intermetallic CoPd₇ in Fm-3m, cubic was studied in r2SCAN (remark: without LO-TO splitting), where its top zone-centre optical mode equals 239 1/cm.

ZrZnCu in P-6m2 was studied in r2SCAN, where its ρλ along the c-axis equals 5.504 10⁻¹⁶ Ω m².

Within PBEsol, RbSbO₂ in C2/c, monoclinic is found to have an ε(0) of 10.

Zr2Zn in I4/mmm was studied in PBEsol, where its near-Fermi-level density of states (DOS, window half-width ≈ 0.2 eV) equals 1.090 states/eV per atom and its average Fermi velocity equals 3.277 10⁵ m/s.

the calcium tantalum oxide CaTa₂O₆ in P4/mmm, tetragonal was studied in PET-OMat-S (machine-learned potential), where its VRH shear modulus G equals 92.45 GPa, its Young's modulus (Voigt–Reuss–Hill average) equals 240.2 GPa, its c11 equals 416.4 GPa, its c12 equals 60.26 GPa, its c13 equals 104.1 GPa and its c33 equals 425.4 GPa.

Within AK13, K2AuAs in Cmcm is found to have a CBM effective mass of 0.47 m₀.

intermetallic W₆IrAl in Pm-3, cubic was studied in r2SCAN, where its lattice parameter a equals 4.982 angstrom, its ρ_calc equals 17.75 g cm⁻³ and its mean nearest-neighbour distance equals 2.548 angstrom.

Within PBEsol, Ni3Al2Si in P4/mmm is found to have a V/N of 11 Å^3/atom.

HfZrSbP in R3m, rhombohedral was studied in PBEsol, where its ΔEf equals -1.1 eV/atom.

the potassium lead bromide K₂PbBr₄ in C2/m, monoclinic was studied in AFQMC, where its cohesion energy equals 3.107 eV/atom.

Within LDA, intermetallic Nb₂VMo in C2, monoclinic is found to have a near-Fermi-level density of states (DOS, window half-width ≈ 0.4 eV) of 1.095 states/eV per atom.

the titanium cobalt germanide TiCo₂Ge in Fm-3m, cubic ((110) plane strained biaxially by -1%) was studied in LDA (remark: doubtful), where its V/N equals 12 Å^3/atom.

Within HSE06, GaAl₂BN₄ in I-42m, tetragonal is found to have a calculated minimum direct energy gap of 4.370 eV.

1T-TaSe2 in P-3m1 (+2% uniaxial strain along [1-100]) was studied in rVV10, where its near-Fermi-level density of states (DOS, window half-width ≈ 0.2 eV) equals 0.586 states/eV per atom, its average Fermi velocity equals 4.715 10⁵ m/s, its total energy per atom referenced to zero strain equals 3.293 meV per atom and its σ_uniaxial (tensile > 0) equals 2.170 GPa.

Within r2SCAN, Zr2Ti2C3 in R-3m is found to have a V/N of 13 Å^3/atom.

AgAl₂Te₃I in Cm, monoclinic was studied in LDA, where its calculated band gap Eg equals 1.0 eV.

Within HSE06+BSE, SO₂ in P2₁, monoclinic (at 6 GPa) is found to have a lowest direct exciton binding energy of 1.930 eV and an E_opt (first bright exciton) of 2.103 eV.

the lithium zinc bismuth fluoride LiZnBiF₆ in P3, trigonal was studied in optB88-vdW, where its V/N equals 12 Å^3/atom.

Within PBEsol, InGa₄P₂Sb₃ in I-4m2, tetragonal (remark: without LO-TO splitting) is found to have a top zone-centre optical mode of 313 1/cm.

Within r2SCAN, chalcopyrite-type CuPN₂ (+0.8% [001] uniaxial strain) is found to have a mean transverse normal strain of -0.299 %.

the cadmium tin sulfide CdSn₃S₄ in P4/mmm, tetragonal was studied in PBEsol, where its compression modulus equals 63 GPa.

Rb2K2SeS in Pmn21 (-0.5% biaxial strain in the (010) plane) was studied in r2SCAN, where its lattice parameter a equals 5.065 angstrom, its lattice parameter b equals 8.431 angstrom, its lattice parameter c equals 9.586 angstrom, its ρ_calc equals 2.922 g cm⁻³, its mean nearest-neighbour distance equals 3.261 angstrom and its minimum first-shell distance around K equals 3.159 angstrom.

Ga₄GeP₂Se in I-42m, tetragonal was studied in PBEsol, where its V/N equals 22 Å^3/atom.

the lithium gallium selenide LiGaSe₂ in P-4m2, tetragonal was studied in PBEsol+SOC, where its mh* (harmonic average over directions) equals 0.393 m₀.